Task: estimate the r²SCAN result for LiYO2 [No. 129].
Answer: magnetic moment 0.00 μB/atom